With r2SCAN+rVV10, we obtain for Sc(0001) deposited on C-terminated Ti3AlC(001) a work of separation of 3.31 J/m², a work of adhesion (at most twice the metal's surface energy) of 3.00 J/m², a contact angle of 0 degrees and a spacing of 2.09 Å.
Calculations on Ta6CN2 (space group P-31m, trigonal) with r2SCAN+rVV10 yield a net magnetic moment of 0.00 μB/atom.
With r2SCAN+rVV10, we obtain for orthorhombic Ca2SnO4(010) with a cubic InP(110) overlayer a work of separation of 1.55 J/m², a shortest distance across of 2.14 Å and an interface dipole of -0.183 eV.
Calculations on Zn4Sb2O9 (space group P-3c1, trigonal) with DFT (r2SCAN) yield a bulk modulus of 175 GPa.
With DFT (r2SCAN), we obtain for B2 MgPd(221) a work function of 3.96 eV.
With r2SCAN+rVV10 with HSE06 band edges, we obtain for cubic SrO(100) with a body-centered cubic Nb(100) overlayer (remark: this method failed a lab check: a barrier's change between two metals on one substrate) an electron barrier of 0.568 eV and a hole barrier of 4.21 eV.
Calculations on tetragonal MoB(001) with a rhombohedral perovskite LaCuO3(11-20) overlayer with r2SCAN+rVV10 yield a work of separation of 2.97 J/m², a shortest distance across of 1.38 Å and a contact potential of 1.14 eV.
Calculations on cubic BaS(100) grown on cubic ScN(100) with r2SCAN+rVV10 with HSE06 band edges yield a valence offset (film less substrate) of -1.48 eV and a conduction offset (film less substrate) of 0.667 eV.